Simulation summary

| Compound | Space group | System | Functional | Remark | E_form [eV atom⁻¹] |
|---|---|---|---|---|---|
| Al2SSe2 | I4_1md | - | PBEsol+D3(BJ) | doubtful: it includes the strain energy of another functional's geometry | -0.82 |
| Ba4Sr6PdPt | Pmmn | 2 + 2 superlattice | DFT (r2SCAN) | - | -0.29 |
| SrLaNO | R3m | - | AM05 | doubtful: it includes the strain energy of another functional's geometry | -2.18 |
| CoIrPt2Cu2 | C2/m | m/n superlattice, m = 1, n = 1 | MACE-MPA-0 (machine-learned potential) | - | -0.01 |
| BSe (boron monoselenide) | - | free-standing 2D crystal | PET-MAD-S 1.6+D3(BJ) (machine-learned potential) | - | -0.16 |
| Mg2Cd2CoCu3 | P4mm | m/n superlattice, m = 1, n = 1 | DFT-PBEsol | - | 0.07 |
| Ti4NiPt | P4/mmm | m/n superlattice, m = 1, n = 1 | DFT-PBEsol | - | -0.50 |
| ScCu2 | Imma | - | DFT-PBEsol | - | -0.23 |